First-principles data

Formula; Symmetry; Case; Theory; Trap level Et − Ev (+/0) [eV]; Trap depth Ec − Et (+/0) [eV]; Trap level Et − Ev (0/-) [eV]; Trap depth Ec − Et (0/-) [eV]
NbS3 (niobium trisulfide); #14; O at the S position, Wyckoff 4e, x = 0.38, y = 0.16, z = 0.59; r²SCAN+rVV10 with HSE06 band edges; 0.45; 0.65; 0.93; 0.17